First-principles data

## amorphous In-Ga-Zn oxide (In:Ga:Zn = 3:2:1), O atom (bonded to 2 In and 1 Ga; 3.08 Å from the defect) at interstitial H (charge +1; as a hydroxyl; nearest metals Ga at 2.5 Å, In at 2.6 Å, In at 2.7 Å, In at 2.8 Å and In at 2.8 Å)
DFT-r2SCAN results
remark: such values missed their lab check; a learned potential made the glass
¹⁷O quadrupolar coupling constant C_Q: 4.71 MHz
quadrupole asymmetry parameter η: 0.54

## amorphous Ga-Zn oxide (Ga:Zn = 5:1), O atom (bonded to 3 Ga; 3.55 Å from the defect) at interstitial H (charge -1; as H on metal; nearest metals Ga at 1.6 Å, Ga at 2.3 Å, Ga at 2.6 Å, Ga at 3.0 Å and Ga at 3.2 Å)
LAK on r2SCAN geometries results
remark: such values missed their lab check; a learned potential made the glass; usually not the lowest form at this charge
¹⁷O quadrupolar coupling constant C_Q: 4.59 MHz

## amorphous In-Ga-O with In:Ga = 1:2, O atom (bonded to 1 In and 2 Ga; 3.99 Å from the defect) (the higher in coupling of 2 such) at an O vacancy holding two H (charge 0; as two H on metals; the missing O was bonded to 3 Ga; nearest metals Ga at 1.9 Å, Ga at 2.3 Å, Ga at 2.4 Å, Ga at 2.9 Å and Ga at 3.0 Å)
DFT-r2SCAN results
remark: such values missed their lab check; a learned potential made the glass
¹⁷O quadrupolar coupling constant C_Q: 5.82 MHz
quadrupole asymmetry parameter η: 0.34

## amorphous In-Ga-O with In:Ga = 1:5, O atom (bonded to 1 In and 2 Ga; 2.64 Å from the defect) at an O vacancy with one H 3.2 Å away (charge -1; as H on metal; the missing O was bonded to 3 Ga; the metals nearest to the vacant site are Ga at 1.6 Å, In at 1.8 Å, Ga at 2.1 Å, Ga at 3.1 Å and Ga at 3.4 Å)
HSE06 on r2SCAN geometries results
remark: such values missed their lab check; a learned potential made the glass; metals trap two of the electrons, and in HSE06 such forms are almost never as stable as charge +1; the sign means little, as η is near 1
¹⁷O quadrupolar coupling constant C_Q: -5.56 MHz

## amorphous In-Zn-O with In:Zn = 1:2, O atom (bonded to 1 In and 3 Zn; 2.58 Å from the defect) at interstitial H (charge -1; as H on metal; nearest metals Zn at 1.7 Å, Zn at 2.0 Å, In at 2.0 Å, In at 2.8 Å and Zn at 3.3 Å)
HSE06 on r2SCAN geometries results
remark: such values missed their lab check; a learned potential made the glass; it may ionize in a larger cell; usually not the lowest form at this charge; the sign means little, as η is near 1
¹⁷O quadrupolar coupling constant C_Q: -3.09 MHz

## amorphous In-Zn-O with In:Zn = 5:1, O atom (bonded to 4 In; 2.96 Å from the defect) at interstitial H (charge -1; as H on metal; nearest metals In at 1.9 Å, In at 2.0 Å, In at 2.9 Å, In at 3.1 Å and In at 3.3 Å)
DFT-r2SCAN results
remark: such values missed their lab check; a learned potential made the glass; usually not the lowest form at this charge; includes a lasting rearrangement of the glass; the sign means little, as η is near 1
¹⁷O quadrupolar coupling constant C_Q: -1.41 MHz
quadrupole asymmetry parameter η: 0.92

## amorphous Ga-Zn-O with Ga:Zn = 1:1, O atom (bonded to 1 Ga and 3 Zn; 3.64 Å from the defect) at interstitial H (charge -1; as a hydroxyl; nearest metals Zn at 2.4 Å, Zn at 2.4 Å, Zn at 2.6 Å, Zn at 2.7 Å and Zn at 3.2 Å)
HSE06 on r2SCAN geometries results
remark: such values missed their lab check; a learned potential made the glass; metals trap two of the electrons; includes a lasting rearrangement of the glass; the sign means little, as η is near 1
¹⁷O quadrupolar coupling constant C_Q: 2.49 MHz

## amorphous In-Ga-Zn oxide (In:Ga:Zn = 10:1:1), O atom (bonded to 2 In and 1 Ga; 3.66 Å from the defect) at an O vacancy holding one H (charge -1; as H on metal; the missing O was bonded to 4 In; nearest metals In at 2.0 Å, In at 2.5 Å, In at 2.5 Å, Ga at 2.7 Å and In at 3.2 Å)
HSE06 on r2SCAN geometries results
remark: such values missed their lab check; a learned potential made the glass; it may ionize in a larger cell; metals trap two of the electrons, and in HSE06 such forms are almost never as stable as charge +1; includes a lasting rearrangement of the glass
¹⁷O quadrupolar coupling constant C_Q: 4.77 MHz

## amorphous In-Ga-O with In:Ga = 2:1, O atom (bonded to 1 In and 2 Ga; 3.15 Å from the defect) at an O vacancy (charge +2; the missing O was bonded to 3 Ga; nearest metals Ga at 2.2 Å, Ga at 2.5 Å, Ga at 2.6 Å, Ga at 2.8 Å and Ga at 3.1 Å)
HSE06 on r2SCAN geometries results
remark: such values missed their lab check; a learned potential made the glass; the structure isn't a minimum in HSE06
¹⁷O quadrupolar coupling constant C_Q: 4.52 MHz

## a-InGaZnO (In:Ga:Zn = 1:4:1), O atom (bonded to 1 In and 3 Ga at 1.88 to 2.45 Å), pristine, quenched model 7
HSE06 on r2SCAN geometries results
remark: such values missed their lab check; a learned potential made the glass
¹⁷O quadrupolar coupling constant C_Q: -3.39 MHz

## amorphous Ga-Zn-O with Ga:Zn = 2:1, O atom (bonded to 2 Ga and 2 Zn; to 2 Ga and 1 Zn without the defect; 2.77 Å from the defect) at an O vacancy holding one H (charge -1; as H on metal; the missing O was bonded to 2 Ga and 1 Zn; nearest metals Ga at 1.7 Å, Zn at 2.0 Å, Ga at 2.5 Å, Zn at 3.0 Å and Ga at 3.1 Å)
DFT-r2SCAN results
remark: such values missed their lab check; a learned potential made the glass; metals trap two of the electrons
¹⁷O quadrupolar coupling constant C_Q: 3.59 MHz
quadrupole asymmetry parameter η: 0.06

## amorphous Ga-Zn-O with Ga:Zn = 1:5, O atom (bonded to 5 Zn at 1.95 to 2.21 Å), pristine, quenched model 3
DFT-r2SCAN results
remark: such values missed their lab check; a learned potential made the glass
¹⁷O quadrupolar coupling constant C_Q: 3.25 MHz
quadrupole asymmetry parameter η: 0.54

## a-InGaZnO (In:Ga:Zn = 2:3:1), O atom (bonded to 2 In and 2 Ga at 1.94 to 2.37 Å), pristine, quenched model 8
DFT-r2SCAN results
remark: such values missed their lab check; a learned potential made the glass
¹⁷O quadrupolar coupling constant C_Q: 1.76 MHz
quadrupole asymmetry parameter η: 0.58